1. scheelite-type CaMoO<sub>4</sub>: an independent-particle absorption spectrum (r2SCAN, shifted to HSE06's gap) calculated blueshift of the optical absorption onset from the electronic band gap 0.27 eV, Δn at 589 nm 0.063, refractive index at 589 nm 2.07; vs expt.: size of the birefringence = 0.011 (powellite, at 589 nm), refractive index = 1.974 (powellite, tetragonal, at 589 nm)